Q: What does rev-vdW-DF2 give for solid Mg2(NiPr2)2(tBu)2 (4 formula units per primitive cell of the P21/c molecular crystal)?
A: The average Mg–C bond length is 2.169 Å, the average Mg–N bond length is 2.113 Å, the mean bridged Mg-Mg distance is 2.915 Å, the shortest non-bonded C...H distance between molecules is 2.87 Å, the minimum intermolecular H–H distance is 2.30 Å and the minimum intermolecular C–C distance is 3.57 Å.